At the HSE06 on r²SCAN geometries level, an O atom (bonded to 2 In and 2 Zn; to 1 In and 3 Zn without the defect; 3.02 Å from the defect) at interstitial H (charge -1; as H on metal; nearest metals Zn at 1.6 Å, Zn at 1.7 Å, Ga at 3.7 Å, In at 3.8 Å and Zn at 3.9 Å) in amorphous InGaZnO4 of low density (4.75 g/cm³) (remark: such values missed their lab check; a learned potential made the glass; usually not the lowest form at this charge; includes a lasting rearrangement of the glass) shows a NQCC C_Q for ¹⁷O of 2.05 MHz.